According to HSE06, Hf2FePtSb2 [I-42d] has a calculated smallest valence-to-conduction band gap at the same k-point of 1.764 eV. According to PBEsol, the Na5InO4 (001) surface [Pmmn] (thickness t = 10.9 Å) has a calculated smallest valence-to-conduction band gap at the same k-point of 1.373 eV.